Computed values

PET-OMat-S (machine-learned potential) gives MnIr3 (P63/mmc) (remark: not the ground state) a bulk modulus of 209 GPa.

GGA-PBEsol gives a neutral vacant Ta site (Va_Ta) (site 1 of 4) in MoTa₅N₆ (P-6, #174) (36-atom cell, from the pure elements) a formation energy of 3.14 eV.

GGA-PBEsol predicts that substitutional Mn on the Ti site (Mn_Ti) (site 1 of 2) in AlGaCo₂Ir₂Ti₂ (P-4m2, #115) (1 in 8) has a density of states within about 0.4 eV of the Fermi level of 0.450 states/eV per atom, a spin polarisation near the Fermi level of 48.20 %, a net spin moment of the cell of 11 μB and a largest spin moment on one atom of 3.213 μB.

TASK gives TiHfGe₂O₈ (Imm2, #44) a calculated band gap of 2.70 eV.

GGA-PBEsol gives MoHf₂Si₂ (P4/mbm, #127) an elastic Debye temperature of 443.3 K.

PET-OMat-S (machine-learned potential) gives a neutral P-on-Ni antisite (P_Ni) in NiCs₂P₂S₆ (P2₁/c, #14) (44-atom cell, from the pure elements) a formation energy of 1.03 eV.

WC gives Zn₂CaBa₃N₂Sb₂ (Pm, #6) a hole mass (harmonic mean over directions) of 0.197 m_e and an energy of mixing from Ca2ZnNSb and Ba2ZnNSb in the P21/m structure of 16.91 meV/atom.

r²SCAN+rVV10 gives the (100) IrFe₇ surface (I4/mmm, #139) (8.0 Å film) a work function of 4.95 eV.

WC predicts that a neutral vacant Li site (Va_Li) (site 3 of 5) in Li₈TeSe₃O₁₆ (P2, #3) (28-atom cell) (remark: doubtful: the cell, or its vacuum, may be too small for this result) has a largest spin moment on one atom of 0.301 μB.

r2SCAN meta-GGA gives Al8PAs3Sb4 (Pm) a lattice constant a of 7.226 Å, a lattice constant b of 4.158 Å and a lattice constant c of 13.66 Å.

GGA-PBEsol gives the (010) surface of Ag5BiTe6 (C2/m) (12.4 Å film) a density of states within about 0.2 eV of the Fermi level of 0.563 states/eV per atom.

DFT-LDA predicts that substitutional P on the B site (P_B) in CrB₄ (chromium tetraboride) (Immm, #71) (1 in 24) (remark: doubtful: it includes the strain energy of another functional's geometry) has a substitution energy of 1.52 eV.

r2SCAN meta-GGA predicts that SnFe₃Ta₂ (P6₃/mmc, #194) has a lattice constant a of 4.960 Å and a lattice constant c of 8.363 Å.

HSE06 hybrid DFT gives a thin (100)-oriented layer of TaBa₂As₃ (about 13 Å thick (on the ordered crystal's own axes)) a calculated band gap of 0.00 eV.

rev-vdW-DF2 predicts that GaAlIn₂Se₃Te (Pm, #6) has a volume of 28.8 Å³ per atom.

GGA-PBEsol gives Ta₂TiHfGe₂ (I4mm, #107) a lowest optical phonon at the zone centre (negative if imaginary) of 95.52 cm⁻¹.